Computed values

Calculations on an Ag interstitial in bromellite (beryllium oxide) (chemical potentials referenced to the elemental phases) with HSE (remark: a lower state may be missing; the guest may have taken a host atom's site; not checked against measurements) yield a formation energy with Fermi level at valence band top (charge 0) of 12.64 eV and a formation energy with Fermi level at valence band top (charge -1) of 19.71 eV.
With ωB97M-V/C-PCM//B3LYP-D4, we obtain for the Si–N scission reaction between F⁻ and a water-solvated silicon nitride cluster (Si(OH)3-NHSiH3) (explicit solvation by 6 further H2O, 1 mol dm⁻³ etchant, by an associative mechanism) (remark: this method missed its lab check) a Gibbs energy of the product complex relative to the separated reactants (25 °C) of -15.1 kJ/mol.
Calculations on an In atom (bonded to 5 O at 2.11 to 2.18 Å) in amorphous In-Ga-Zn-O (In:Ga:Zn = 10:1:1) (quenched structure 7, no defects) with r2SCAN with semicore states (remark: such values missed their lab check, which had only other elements; a learned potential made the glass) yield a quadrupole coupling C_Q of ¹¹⁵In of 237 MHz.
With HISS, we obtain for a Si vacancy near the SiO2/relaxed Si0.25Ge0.75(001) interface (1.0 Å into the Si0.25Ge0.75 from interface 1, at a site bonded to 1 Ge + 1 O + 2 Si, Fermi level at the VBM of Si0.25Ge0.75, against Si) (remark: one site in one model; the defect moves or rebonds away from this site; its rebonding leaves an atom further out short of a bond; not converged with the cell's size; not checked against measurements) a formation energy (charge -3) of 6.56 eV.
With PBEsol on HSE06 geometries, we obtain for the complex formed by S substituting for N and a vacancy on the N sublattice in wurtzite aluminum nitride (P63mc) (charge -1, spin 1/2, about C1 symmetry, nucleus: S with 4 Al at 2.21 to 2.33 Å, part of the defect, 3.46 Å from the atom with the most spin) a net spin on the atom (in its Voronoi cell) of 0.012 electrons.
Calculations on V_Al near the SiO2/Al0.25Ga0.75N interface on the polar faces of Al0.25Ga0.75N (0.6 Å into the Al0.25Ga0.75N from interface 1, the metal face, (0001), of Al0.25Ga0.75N against SiO2, at a site bonded to 3 N + 1 O) with r²SCAN (remark: one site in one model; the defect moves or rebonds away from this site; includes a wider rearrangement of the stack; not converged with the cell's size; the same calculation in HSE06 missed its lab check) yield a transition level above valence band of Al0.25Ga0.75N (+3/+2) of 0.51 eV.
With HSE06 on r2SCAN+rVV10 geometries, we obtain for Cd-doped layered hexagonal ZnS (8.33% of cation sites, layers held flat) (zero external stress, random alloy modelled by one Zn44Cd4S48 SQS) (remark: not checked against measurements) a highest filled level relative to the wurtzite phase's (aligned at the anions) of 0.05 eV and a lowest empty level relative to the wurtzite phase's (aligned at the anions) of -0.71 eV.
Calculations on an In atom (bonded to 5 O at 2.10 to 2.20 Å) in indium zinc oxide (amorphous, 1 In per 2 Zn) (quenched structure 6, no defects) with LAK on r2SCAN geometries (remark: such values missed their lab check, which had only other elements; a learned potential made the glass; the sign means little, as η is near 1) yield a quadrupole coupling C_Q of ¹¹⁵In of 96 MHz.
Calculations on the reaction B-O + HBr → B-Br + H-O of one molecule with one B-O bond in BPSG with an atomic ratio B:P:Si = 3:2:14 (modeled as Si28B6P4O75) (at one 1.38 Å bond picked for a low transition state, with the attacked B bonded to 3 O, and the leaving O to 1 B and 1 Si at an angle of 127° to the bond, before the molecule comes) with r2SCAN+rVV10 (remark: the glass is a bond-switching model) yield a Bader charge of the attacked B of 2.41 e and a Bader charge of the leaving O of -1.63 e.
With r2SCAN on HSE06 geometries, we obtain for the complex formed by F substituting for O and Zr substituting for La in hexagonal lanthanum oxide (charge +1, spin 1/2, on the O site with 6 La at a mean 2.73 Å, about C1 symmetry, nucleus: O with 1 Zr at 2.14 Å and 3 La at 2.31 to 2.37 Å, 2.14 Å from the atom with the most spin) (remark: in a test radical the isotropic part was over 25% off the all-electron value) an isotropic ¹⁷O hyperfine coupling a of -9.11 MHz and an axial ¹⁷O hyperfine coupling b (A∥ = a + 2b) of -6.29 MHz.
With GGA-PBEsol, we obtain for Pca21 HfO2 with Se replacing 6.25% of the anions (no applied stress or strain, modeled with a Hf32O60Se4 cell) (remark: not checked against measurements) a Hill bulk modulus of 197 GPa and a Hill shear modulus of 82 GPa.
Calculations on Pd on Ti's site in rutile TiO2 (P42/mnm) (charge +2, spin 1, about Cs symmetry, nucleus: O with 3 Ti at 1.91 to 2.04 Å, 2.76 Å from the atom with the most spin, mean of 4 alike) with r2SCAN on HSE06 geometries (remark: a lower, rearranged state exists) yield a quadrupole coupling eQVzz/h of ¹⁷O of 1.10 MHz and a net spin on the atom (in its Voronoi cell) of 0.029 electrons.
With optB88-vdW on rev-vdW-DF2 geometries, we obtain for an ordered monolayer of the carboxylic acid C5H10O2 (R-COOH → RCOO* + H*, R = butyl, H* on a surface anion) on β-Ga2O3, clean (010) surface (coverage 2.91 molecules nm⁻², 2 per surface cell) (remark: this kind of calculation missed its lab check; such changes were mostly too negative) a change in work function on coating (the step in the vacuum level, with no band bending) of -1.69 eV.
With r²SCAN, we obtain for a Ga vacancy with added 3 H near the interface of Al2O3 on GaN(0001) (3.4 Å into the GaN from interface 1, the Ga face, (0001), of GaN against Al2O3) (remark: one site in one model; the defect moves or rebonds away from this site; includes a wider rearrangement of the stack; not checked against measurements) a binding energy (positive if bound) relative to 3 separate atoms of interstitial H 5.1 Å into the GaN (Fermi level at the VBM of GaN) of 2.85 eV and a binding energy (positive if bound) relative to 3 separate atoms of interstitial H 5.1 Å into the GaN (Fermi level at mid-gap of GaN) of 9.64 eV.
Calculations on an O atom (bonded to 2 Si at 1.62 to 1.63 Å with an angle of 143°; 4.3 Å from the defect's centre; 0.6 Å into the amorphous SiO2 from the interface) at a Si vacancy with added 2 H (charge 0; 3.4 Å into the Si from the interface) in a stack of SiO2 on Si(001) (model 3) with r2SCAN ΔSCF on HSE06 geometries (remark: atoms' shifts narrowly missed their lab check; one small model of the interface) yield a core-level O 1s binding-energy shift (relative to the mean line inside the amorphous SiO2 without the defect) of -0.87 eV.
With r²SCAN, we obtain for Y on Hf's site next to interstitial H in monoclinic HfO2 (P21/c) (net spin 0 μB at charge 0 and 1 μB at charge -1) (remark: one charge is never the lowest (negative U); one charge would lose its carrier to a band; such values missed their lab check) a relaxation energy (charge 0, from the geometry of charge -1) of 0.83 eV, a Huang Rhys factor (charge 0, from the geometry of charge -1) of 20, an effective phonon energy (charge 0, along the 0/-1 configuration coordinate) of 33 meV and an effective phonon energy (charge -1, along the 0/-1 configuration coordinate) of 24 meV.
With r²SCAN, we obtain for an In atom (bonded to 6 O; 3.72 Å from the defect) at interstitial H (charge -1; as a hydroxyl; nearest metals Zn at 2.6 Å, In at 2.8 Å, Ga at 2.8 Å, In at 2.8 Å and Zn at 2.9 Å) in amorphous In-Ga-Zn-O (In:Ga:Zn = 3:1:2) (remark: such values missed their lab check, which had only other elements; a learned potential made the glass; it may ionize in a larger cell; metals trap two of the electrons, and in HSE06 such forms are almost never as stable as charge +1) a quadrupole coupling C_Q of ¹¹⁵In of 189 MHz and a field-gradient asymmetry η of 0.03.
With HSE, we obtain for carbon substituting for oxygen together with added hydrogen near the amorphous HfO2/amorphous In3GaZn2O8 interface (d_int = 2.5 Å (in a-In3GaZn2O8, from interface #1)) (remark: one site in one model; one charge is only metastable; the glass itself may hold the carrier; includes a wider rearrangement of the stack; this method missed its lab check) a transition level above valence band of amorphous In3GaZn2O8 (+2/+1) of 2.33 eV and a transition level above valence band of amorphous In3GaZn2O8 (+1/0) of 3.09 eV.
Calculations on the complex formed by a vacancy on the Al sublattice and a H interstitial in θ-alumina (C2/m) (charge +1, spin 3/2, on the Al site with 4 O at a mean 1.77 Å, about Cs symmetry, nucleus: Al with 4 O at 1.75 to 1.80 Å, 3.38 Å from the atom with the most spin, mean of 2 alike) with r2SCAN on HSE06 geometries (remark: the isotropic part lacks core polarization) yield an isotropic ²⁷Al hyperfine coupling a of -4.88 MHz and an axial ²⁷Al hyperfine coupling b (A∥ = a + 2b) of 0.23 MHz.
Calculations on Pca21 Hf0.5Zr0.5O2 with Se replacing 6.25% of the anions (zero external stress, random alloy modelled by one Hf16Zr16O60Se4 SQS) with GGA-PBEsol (remark: not checked against measurements) yield a Hill bulk modulus of 188 GPa and a Hill shear modulus of 74 GPa.
With harmonic transition-state theory on r2SCAN+rVV10//rev-vdW-DF2, we obtain for surface IrCl(CO)3 splitting into IrCl(CO)2 and CO, all adsorbed, on Al/Ir-terminated IrAl(110) precovered with 5.9 Cl per nm² (lateral cell area: 1.02 nm²) (remark: the same calculation in rev-vdW-DF2 missed its lab check on clean surfaces' barriers; the layer rearranges into a higher form than its reference, and a lower one may exist; an adsorbed state may be short-lived; the surface itself rearranges; may be too fast, as any rise to the separated fragments isn't counted; further bonds break past the saddle) a log10 of the forward rate constant in s⁻¹ (200 °C) of 8.2, a log10 of the forward rate constant in s⁻¹ (300 °C) of 9.0 and a log10 of the forward rate constant in s⁻¹ (400 °C) of 9.6.
With LAK on r2SCAN geometries, we obtain for a Ga atom (bonded to 4 O at 1.84 to 1.86 Å) in gallium zinc oxide (amorphous, 5 Ga per 1 Zn) (quenched structure 6, no defects) (remark: such values missed their lab check; a learned potential made the glass) a quadrupole coupling C_Q of ⁷¹Ga of 16.6 MHz.
With HSE, we obtain for the complex formed by Mg substituting for Hf and Sr substituting for Hf in ordered Hf0.5Zr0.5O2 (Pc) (polar orthorhombic phase, Hf and Zr in alternate (001) planes, charge -1, spin 1/2, about C1 symmetry, nucleus: O with 2 Zr at 2.11 to 2.22 Å, 1 Hf at 2.18 Å, 1 Mg at 2.24 Å and 1 O at 2.40 Å, 3.14 Å from the atom with the most spin) (remark: this charge is never the stable one) a principal ¹⁷O hyperfine value (smallest in size) of -5.64 MHz, a principal ¹⁷O hyperfine value (middle in size) of -5.79 MHz, a principal ¹⁷O hyperfine value (largest in size) of -39.9 MHz and a core-polarization part of the isotropic ¹⁷O hyperfine coupling of 9.40 MHz.
With r2SCAN with half a core hole, we obtain for an O atom (neighbours Zn at 1.89 Å (which has 4 O), Zn at 1.91 Å (4 O), Zn at 2.01 Å (4 O), Zn at 2.03 Å (4 O)) in gallium zinc oxide (amorphous, 1 Ga per 1 Zn) (sample 3, generated by quenching, no defect introduced, smeared by 1 eV, energy axis anchored to the peak position measured for ZnO) (remark: such values missed their lab check; a learned potential made the glass) an onset of the O K-edge absorption (where the cross-section reaches 0.25 Mb) of 531.87 eV, a centroid of the O K-edge absorption (over 528 to 548 eV) of 539.05 eV, a peak energy of the O K-edge absorption (1st of 2 peaks) of 534.0 eV and a peak energy of the O K-edge absorption (2nd of 2 peaks) of 537.9 eV.
Calculations on the gas-phase reaction MoO2(acac)2 + cyclo[NHSiH2NHSiH2] → MoO(cyclo[NSiH2NHSiH2])(acac)2(OH) (second reactant: a molecular model of a silazane ring of two Si; surface modeled: silicon nitride; acac: acetylacetonate) with transition-state theory with Eckart tunneling on r2SCAN-D4//ωB97X-D3(BJ) (remark: not checked against measurements; a structure keeps a stray imaginary mode) yield a log10 of the rate constant in cm³ molecule⁻¹ s⁻¹ (100 °C, high-pressure limit) of -30.5, a log10 of the rate constant in cm³ molecule⁻¹ s⁻¹ (200 °C, high-pressure limit) of -27.7, a log10 of the rate constant in cm³ molecule⁻¹ s⁻¹ (300 °C, high-pressure limit) of -25.7 and a log10 of the rate constant in cm³ molecule⁻¹ s⁻¹ (400 °C, high-pressure limit) of -24.3.
With GGA-PBEsol, we obtain for the band of the bend of CH bonded to two C and Ru (the 6th highest in wavenumber of 6 such; 3 modes per cell) at the reacting site after the step Ru(EtCp)2 → C14H17Ru* + H* (Ru(EtCp)2 dissociates at a C-H bond of an ethyl's CH3) on p(2×2)-O on Ir(111) at a quarter monolayer in fcc hollows (A_cell = 1.0 nm²) (remark: not checked against measurements; the product may have lower forms) an infrared intensity (per cell, field normal to the surface) of 1.3 km/mol.
With LAK on r2SCAN geometries, we obtain for an O atom (bonded to 2 Ga and 1 Zn; 3.81 Å from the defect) at interstitial H (charge +1; as a hydroxyl; nearest metals Ga at 2.4 Å, Zn at 2.6 Å, Zn at 2.6 Å, Ga at 2.8 Å and Zn at 3.1 Å) in amorphous In-Ga-Zn-O (In:Ga:Zn = 1:3:6) (remark: such values missed their lab check; a learned potential made the glass) a quadrupole coupling C_Q of ¹⁷O of 3.98 MHz.
Calculations on an O atom (bonded to 4 Al at 1.84 to 1.90 Å; 4.4 Å from the defect's centre; 3.5 Å into the amorphous Al2O3 from the interface) at an O vacancy (charge +2; 5.1 Å into the amorphous Al2O3 from the interface) in a stack of non-crystalline HfO2 layer over a non-crystalline Al2O3 underlayer with HSE06 ΔSCF (remark: atoms' shifts narrowly missed their lab check; one small model of the interface; includes a wider rearrangement of the stack) yield a core-level O 1s binding-energy shift (relative to the mean line inside the amorphous Al2O3 without the defect) of 2.11 eV.
With r²SCAN, we obtain for a (10-10)-oriented surface of rhombohedral LiNbO3 (lithium niobate) (R3c) (LiNbO3-type structure, 13.3 Å slab, relaxed in the 1×1 cell, cut between atomic planes 1.13 Å apart, with O outermost on both sides, on one of the slab's two faces, for the Li atom 0.76 Å below the outermost atom) (remark: a lower magnetic state may have been missed; a lower structure may be missing; may depend on the slab's thickness) an outward displacement from the bulk site of 0.19 Å, a lateral displacement from the bulk site of 0.16 Å, a Bader charge of 0.91 e and a shortest Li-O distance of 1.902 Å.
With BEEF-vdW on rev-vdW-DF2 geometries, we obtain for an ordered monolayer of the carboxylic acid C9H18O2 (R-COOH → RCOO* + ½ H2, R = octyl) on unmodified TiC (100) surface (coverage 4.29 molecules nm⁻², 2 per surface cell) (remark: not checked against measurements) a reaction energy per molecule (from the uncoated surface and the gas, negative if favourable) of -1.39 eV and a work function of the uncoated surface of 4.65 eV.
With r²SCAN, we obtain for C replacing a host Si atom at the Σ5 (210)[001] symmetric tilt GB of diamond-cubic Si (substituting on the most compressed Si site, charge 0, one solute atom per 0.99 nm²) (remark: not checked against measurements) a segregation energy from a substitutional site in bulk Si (negative if bound) of -0.43 eV.
With LAK + Landauer transport, we obtain for the Σ97 (978)[11-2] symmetric tilt grain boundary in bcc Ta (remark: the same calculation in r2SCAN missed its lab check; may depend on the cell's size) a specific resistance of 0.970 fΩ m², a mean electron reflection probability of 61.3 % and a Landauer conductance per area of 0.6319 ×10¹⁵ S/m².